Task: estimate the SevenNet-0 (machine-learned potential) result for MnVSb2Br2 [Pm] (remark: doubtful: it relaxed to a cell whose proportions differ from the given one's by over 8%).
Answer: formation energy -0.28 eV per atom

Task: estimate the PBE+D3(BJ) result for WPCl [P-6m2].
Answer: formation energy 0.01 eV per atom

Task: estimate the PBE+D3 result for CuPt-ordered In2AsSb [R3m].
Answer: formation energy -0.17 eV per atom

Task: estimate the GGA-PBEsol result for antiperovskite Ti3TlC.
Answer: formation energy -0.55 eV per atom

Q: What does GGA-PBE give for barium iron niobium oxide (Ba2FeNbO6) [Pmm2]?
A: The formation energy is -2.50 eV per atom.

Task: estimate the GGA-PBEsol result for barium titanium niobium oxide (Ba2TiNbO6) [P4/mmm].
Answer: formation energy -3.11 eV per atom

Q: What does MACE-MPA-0 (machine-learned potential) give for barium lanthanum niobium oxide (Ba2LaNbO6) [C2/m]?
A: The formation energy is -3.13 eV per atom.

Task: estimate the LDA result for lead bismuth titanium oxide (PbBi2TiO6) [R3].
Answer: formation energy -2.01 eV per atom